DFT results

surface decomposition of AlBr2I* to AlBr2* + I* on the Al termination of Al3Ti(110)
functional: rev-vdW-DF2
remark: this method missed its lab check; no saddle was found on the path
energy of the proposed path's top above the adsorbed reactant: 0.03 eV
energy of the proposed path's top relative to the gas-phase reactant: -2.25 eV

dissociation of Ru(acac)2* into Ru(acac)* and acac* on the Ru(10-11) surface, acac: acetylacetonate
functional: r²SCAN+rVV10//rev-vdW-DF2
remark: the same calculation in rev-vdW-DF2 missed its lab check; no saddle, and the path may rise further
energy of the proposed path's top above the adsorbed reactant: 1.26 eV

reaction Ti(Cp)* → Ti* + (Cp)* on Si-terminated C49-TiSi2(021) (axes a < c < b)
functional: RPBE//rev-vdW-DF2
remark: no saddle, and the path may rise further; the top lies below the separated reactants or products
energy of the proposed path's top above the adsorbed reactant: 2.15 eV

SiI2OC(CH3)(CHC(CH3)(O))* → SiIOC(CH3)(CHC(CH3)(O))* + I* on Ni/Si-terminated NiSi(111)
functional: optB88-vdW//rev-vdW-DF2
remark: the same calculation in rev-vdW-DF2 missed its lab check; no saddle was found on the path
energy of the proposed path's top above the adsorbed reactant: 0.18 eV

formation of SiH2Cl* and Cl* from adsorbed SiH2Cl2 on (010)-oriented ScSi with Sc/Si surface termination (Miller indices for c < a < b)
functional: r²SCAN+rVV10//rev-vdW-DF2
remark: the same calculation in rev-vdW-DF2 missed its lab check; it probably has a faster way to split; no saddle was found on the path
energy of the proposed path's top above the adsorbed reactant: 0.00 eV
energy of the proposed path's top relative to the gas-phase reactant: -2.38 eV

reaction AlCpCl* → AlCl* + (Cp)* on Al-terminated RuAl(100)
functional: r²SCAN+rVV10//rev-vdW-DF2
remark: the same calculation in rev-vdW-DF2 missed its lab check; no saddle, and the path may rise further
energy of the proposed path's top above the adsorbed reactant: 0.69 eV

reaction Mo((CH3)3CN)2(CH3NCH2)(N(CH3)2)* → Mo((CH3)3CN)2(N(CH3)2)* + CH3NCH2* on Mo/N-terminated β-Mo2N(001)
functional: r²SCAN+rVV10//rev-vdW-DF2
remark: the same calculation in rev-vdW-DF2 missed its lab check; the program warned about an electronic state; no saddle, and the path may rise further
energy of the proposed path's top above the adsorbed reactant: 0.19 eV

reaction Rh(PF3)* → Rh* + PF3* on Rh(111) precovered with 3.0 PF3 per nm², 1.01 nm² cell
functional: optB88-vdW//rev-vdW-DF2
remark: the same calculation in rev-vdW-DF2 missed its lab check on clean surfaces' barriers; the layer rearranges into a higher form than its reference, and a lower one may exist; no saddle, and the path may rise further
energy of the proposed path's top above the adsorbed reactant: 0.42 eV
energy of the proposed path's top above the separately adsorbed products: 0.52 eV

Al(CH3CH(CH2)CH3)2(Cp)* → Al(CH3CH(CH2)CH3)2* + (Cp)* on the Al/Ni-terminated NiAl(110) surface
functional: r²SCAN+rVV10//rev-vdW-DF2
remark: the same calculation in rev-vdW-DF2 missed its lab check; no saddle, as the path falls straight to the products; the top lies below the separated reactants or products
energy of the proposed path's top above the adsorbed reactant: -0.18 eV
energy of the proposed path's top relative to the gas-phase reactant: -1.48 eV

reaction Rh(PF3)4* → Rh(PF3)3* + PF3* on Si-terminated MnP-type RhSi(011) (axes b < a < c)
functional: rev-vdW-DF2
remark: this method missed its lab check; no saddle, as the path falls straight to the products
energy of the proposed path's top above the adsorbed reactant: 0.08 eV

step Co(c-CCHCHCHCH)(CO)2(ad) → Co(CO)2(ad) + c-CCHCHCHCH(ad) at the Al/Co-terminated (110) face of CoAl
functional: r²SCAN+rVV10//rev-vdW-DF2
remark: the same calculation in rev-vdW-DF2 missed its lab check; the energy of spin polarization is rev-vdW-DF2's; no saddle, and the path may rise further; the slab's lower magnetic state isn't used
energy of the proposed path's top above the adsorbed reactant: 1.59 eV

surface decomposition of AlClI2* to AlI2* + Cl* on the Al termination of Al3Ta(110)
functional: rev-vdW-DF2
remark: this method missed its lab check; no saddle was found on the path; the top lies below the separated reactants or products
energy of the proposed path's top above the adsorbed reactant: 0.34 eV
energy of the proposed path's top relative to the gas-phase reactant: -2.24 eV

dissociation of Ni(acac)2* into Ni(acac)* and acac* on the Ni(111) surface, acac: acetylacetonate
functional: optB88-vdW//rev-vdW-DF2
remark: the same calculation in rev-vdW-DF2 missed its lab check; close to its periodic image, so may depend on the cell's size; no saddle, and the path may rise further
energy of the proposed path's top above the adsorbed reactant: 0.52 eV
energy of the proposed path's top relative to the gas-phase reactant: -1.66 eV

the reaction SiH3F* → SiH2F* + H* on Ir(211)
functional: r²SCAN+rVV10//rev-vdW-DF2
remark: the same calculation in rev-vdW-DF2 missed its lab check; it probably has a faster way to split; no saddle was found on the path; the top lies below the separated reactants or products
energy of the proposed path's top above the adsorbed reactant: -0.01 eV
energy of the proposed path's top relative to the gas-phase reactant: -0.47 eV

the reaction AlH2Cl* → AlH2* + Cl* on Mo(110)
functional: optB88-vdW//rev-vdW-DF2
remark: the same calculation in rev-vdW-DF2 missed its lab check; no saddle, as the path falls straight to the products
energy of the proposed path's top above the adsorbed reactant: 0.01 eV
energy of the proposed path's top relative to the gas-phase reactant: -3.00 eV

loss of the CH3NC(CH2)NCH3 ligand from Co(CH3NC(CH2)NCH3)* to give Co* + CH3NC(CH2)NCH3* on the Si termination of CoSi2(111)
functional: r²SCAN+rVV10//rev-vdW-DF2
remark: the same calculation in rev-vdW-DF2 missed its lab check; no saddle was found on the path
energy of the proposed path's top above the adsorbed reactant: 0.06 eV

the reaction Ti(HN(CH3)2)Cp(NH)* → TiCp(NH)* + HN(CH3)2* on N/Ti-terminated TiN(100)
functional: RPBE//rev-vdW-DF2
remark: no saddle, as the path falls straight to the products
energy of the proposed path's top above the adsorbed reactant: 0.12 eV

surface decomposition of MoCl3* to MoCl2* + Cl* on the Si termination of Mo3Si(110)
functional: RPBE//rev-vdW-DF2
remark: no saddle was found on the path
energy of the proposed path's top above the adsorbed reactant: 0.20 eV

CuCl* + * → Cu* + Cl* on Al-terminated θ-CuAl2(001), with * a surface site
functional: r²SCAN+rVV10//rev-vdW-DF2
remark: the same calculation in rev-vdW-DF2 missed its lab check; the surface itself rearranges; no saddle, as the path falls straight to the products
energy of the proposed path's top above the adsorbed reactant: 0.01 eV
energy of the proposed path's top relative to the gas-phase reactant: -3.64 eV

reaction NO* → N* + O* on Si-terminated ZrSi2(021) (axes c < a < b)
functional: r²SCAN+rVV10//rev-vdW-DF2
remark: the same calculation in rev-vdW-DF2 missed its lab check; the surface itself rearranges; no saddle was found on the path
energy of the proposed path's top above the adsorbed reactant: 0.20 eV

the reaction SiN(C(CH3)(NCH3))(CH3)* → Me-amd* + Si* on Co/Si-terminated CoSi(100), Me-amd: N,N'-dimethylacetamidinate
functional: RPBE//rev-vdW-DF2
remark: no saddle, as the path falls straight to the products; the top lies below the separated reactants or products
energy of the proposed path's top above the adsorbed reactant: -0.07 eV

reaction Hf(CH3NCH2)(N(CH3)2)3* → Hf(N(CH3)2)3* + CH3NCH2* on Hf/N-terminated HfN(100)
functional: r²SCAN+rVV10//rev-vdW-DF2
remark: the same calculation in rev-vdW-DF2 missed its lab check; the program warned about an electronic state; no saddle, as the path falls straight to the products
energy of the proposed path's top above the adsorbed reactant: 1.31 eV

reaction Mo(CO)6* → Mo(CO)5* + CO* on Si-terminated tetragonal MoSi2(112) precovered with 15.7 Si per nm², 1.65 nm² cell
functional: RPBE//rev-vdW-DF2
remark: the surface itself rearranges; the layer rearranges into a lower form than its reference; the barrier may be far too high, as the path may not begin at the reactant's lowest pose; the search may have missed a lower arrangement of the layer; the layer is metastable; the barrier may be far too high, as the top wasn't joined to the reactant; no saddle, as the path falls straight to the products
energy of the proposed path's top above the adsorbed reactant: 0.93 eV
energy of the proposed path's top above the separately adsorbed products: 0.58 eV

SiH2* → SiH* + H* step on the Si-terminated IrSi(011) slab (axes b < a < c)
functional: RPBE//rev-vdW-DF2
remark: no saddle, as the path falls straight to the products
energy of the proposed path's top above the adsorbed reactant: 0.44 eV

reaction Rh(C2H4)(Cp)* → Rh(Cp)* + C2H4* on Al/Rh-terminated RhAl(110)
functional: RPBE//rev-vdW-DF2
remark: no saddle, as the path falls straight to the products
energy of the proposed path's top above the adsorbed reactant: 0.34 eV

SiF2* dissociation to SiF* + F* over the Ru/Si-terminated CsCl-type RuSi(110) slab
functional: optB88-vdW//rev-vdW-DF2
remark: the same calculation in rev-vdW-DF2 missed its lab check; no saddle, and the path may rise further
energy of the proposed path's top above the adsorbed reactant: 0.79 eV
energy of the proposed path's top relative to the gas-phase reactant: -1.47 eV

loss of one I atom from adsorbed CoI2 to the Co(0001) surface, leaving CoI* and I*
functional: optB88-vdW//rev-vdW-DF2
remark: the same calculation in rev-vdW-DF2 missed its lab check; no saddle was found on the path
energy of the proposed path's top above the adsorbed reactant: 0.17 eV

surface reaction SiI2OH_ads → SiI2_ads + OH_ads on tetragonal WSi2(112), Si termination
functional: optB88-vdW//rev-vdW-DF2
remark: the same calculation in rev-vdW-DF2 missed its lab check; no saddle, as the path falls straight to the products; the top lies below the separated reactants or products
energy of the proposed path's top above the adsorbed reactant: -0.02 eV

dissociation of SiI2N(C(CH3)(NCH3))(CH3)* into SiIN(C(CH3)(NCH3))(CH3)* and I* on Si-terminated NiSi2(111)
functional: optB88-vdW//rev-vdW-DF2
remark: the same calculation in rev-vdW-DF2 missed its lab check; no saddle was found on the path
energy of the proposed path's top above the adsorbed reactant: 0.00 eV

surface reaction Ti(CH3)Cl2* → Ti(CH3)Cl* + Cl* on the Al-terminated γ-TiAl(110) surface
functional: optB88-vdW//rev-vdW-DF2
remark: the same calculation in rev-vdW-DF2 missed its lab check; no saddle was found on the path
energy of the proposed path's top above the adsorbed reactant: 0.39 eV

reaction AlCpI2* → AlCpI* + I* on Al/Ir-terminated IrAl(110)
functional: r²SCAN+rVV10//rev-vdW-DF2
remark: the same calculation in rev-vdW-DF2 missed its lab check; no saddle was found on the path
energy of the proposed path's top above the adsorbed reactant: 0.30 eV
energy of the proposed path's top relative to the gas-phase reactant: -3.80 eV